ωB97M-V//r2SCAN+rVV10 predicts that HF adsorbed on chlorinated α-Al2O3(0001), with 5.1 terminal Cl and 5.1 bridging OH per nm² (molecular adsorbate, areal density 0.73 nm⁻²) (remark: not checked against measurements) has an adsorption energy, defined as E(adsorbate/surface) − E(surface) − E(free adsorbate) of -0.45 eV.
r2SCAN+rVV10 predicts that SiH₂I₂/α-cristobalite SiO₂(101), surface groups: 2.4 OSiMe3 nm⁻² + 2.4 OH nm⁻² (molecular adsorbate, areal density 0.61 nm⁻²) (remark: not checked against measurements; one of several forms of this termination) has an adsorption energy, defined as E(adsorbate/surface) − E(surface) − E(free adsorbate) of -0.46 eV.
rev-vdW-DF2//r2SCAN+rVV10 predicts that Mo(CO)₆/Si(110):H, with each top-layer Si bonded to a single H (molecular adsorbate, areal density 0.80 nm⁻²) (remark: not checked against measurements) has an adsorption energy, defined as E(adsorbate/surface) − E(surface) − E(free adsorbate) of -0.30 eV.
r2SCAN+rVV10 gives ZrCp(NMe2)3 adsorbed on fluorinated monoclinic HfO2(-111), with 18.3 F per nm² (molecular adsorbate, areal density 0.76 nm⁻²) (remark: not checked against measurements; partly dissociated, with a bond stretched by over 18%; the surface is metastable, as it has a lower form; a bond of the surface opens) an adsorption energy, defined as E(adsorbate/surface) − E(surface) − E(free adsorbate) of -1.94 eV.